Formula, Space group, System, Theory, Result, lab value
CdS, R3m, "(11-20) surface, 6.2 Å film", GAM, electron affinity (EA) 3.94 eV, CdS (P63mc): electron affinity 4.5 eV (n-type)
ZrSe2I2, "P-1, No. 2", -, GLLB-SC, electron effective mass m* 1.78 m_e, -
Nb2VSi2, "P4/mbm, No. 127", "(101) face, 12.4 Å thick film", r2SCAN+SOC, mean density of states in a window of roughly ±0.2 eV centred on EF 0.625 states/eV per atom, -
V, Im-3m, -, HSE06, mean density of states in a window of roughly ±0.4 eV centred on EF 1.274 states/eV per atom, -
W2Mo3S4Se6, "Cm, No. 8", "ultrathin sheet, 1 ML", r2SCAN+D3(BJ)-ATM, electron affinity (EA) 4.01 eV, -
V5W11, "P4/mmm, No. 123", "neutral v(V) (site 1 of 3), 32-atom host supercell, V-rich regime", r2SCAN, E_form 4.47 eV, -
Y2HfN3, "I4/mmm, No. 139", "(001) face, 14.1 Å thick film", r2SCAN+SOC, mean density of states in a window of roughly ±0.2 eV centred on EF 0.268 states/eV per atom, -
CaCo6As4, "P-6m2, No. 187", "Ir(Co) (11-fold site), 1 in every 18 substituted", r2SCAN, mean density of states in a window of roughly ±0.4 eV centred on EF 0.656 states/eV per atom, -
Ag4SiGeTe6, Cm, -, MGGAC, electron effective mass m* 0.52 m_e, -
ScHfZr6, Amm2, -, HSE06, mean density of states in a window of roughly ±0.4 eV centred on EF 0.588 states/eV per atom, -
Ti3Co2Au3, "P-62m, No. 189", -, r2SCAN, mean density of states in a window of roughly ±0.2 eV centred on EF 0.708 states/eV per atom, -
ZrTi2Fe3, "P4/mmm, No. 123", -, PBEsol, mean density of states in a window of roughly ±0.2 eV centred on EF 0.430 states/eV per atom; modulus of rigidity (Hill average) 80.42 GPa; Young's modulus (Voigt–Reuss–Hill average) 212.1 GPa; C11 357.5 GPa; C12 98.57 GPa; C13 121.4 GPa, -